DFT results

FeWV2 (space group No. 225), (110) face, thickness t = 6.2 Å | r²SCAN+rVV10 (remark: doubtful: the reference from which the result counts may be unsound) | surface energy γ 3.0 J m⁻²